Formula & Symmetry & Theory & Spin Hall conductivity in r2SCAN [ħ/e S/cm] & Spin Hall conductivity in r2SCAN with the spin along its own flow [ħ/e S/cm] \\
\hline
intermetallic Ir$_3$ZnAl$_2$ & P4/mmm & r2SCAN, intrinsic part, bands filled at 300 K & 97 & 32 \\
YThSb$_2$Te$_2$ & P4mm & r2SCAN, intrinsic part, bands filled at 300 K & -226 & 301 \\
intermetallic Pt$_3$HgZn$_2$ & P4/mmm & r2SCAN, intrinsic part, bands filled at 300 K & 465 & 63 \\
copper bismuth telluride (Cu$_2$Bi$_2$Te) & P$\bar{3}$m1 & r2SCAN, intrinsic part, bands filled at 300 K & 131 & 163 \\